Calculated properties

transition-state theory on HSE06-D3(BJ)//r2SCAN+rVV10 predicts that the reaction Hf(NMe2)4 → HfC8H24N4(H)* (in which the surface's O-H bond parts, with what it took from the surface in brackets; Hf(NMe2)4 = tetrakis(dimethylamido)hafnium) at a full inhibitor layer of CF3C2H4SH (bound by CF3C2H4SH + OH* → C3H4SF3* + H2O; 3.3 per nm²) on amorphous HfO2 with 6.7 OH per nm² (1.19 nm² cell, gas at 10 Pa) (remark: not checked against measurements; from a constrained structure, not a true saddle; one patch of a glass that a learned potential made; with estimated vibrations) has an Arrhenius activation energy referenced to the adsorbed state at 250 °C of 0.41 eV, a log10(k/s⁻¹) from the adsorbed state at 250 °C of 5.9, a decadic logarithm of the reverse reaction rate constant, k in s⁻¹, at 250 °C of 7.8 and a log10(forward TOF / s⁻¹) at 250 °C, without the back reaction of -2.3.